Rh3P2 in P-4m2 by optB86b-vdW (remark: doubtful: it includes the strain energy of another functional's geometry) → formation energy -0.66 eV atom⁻¹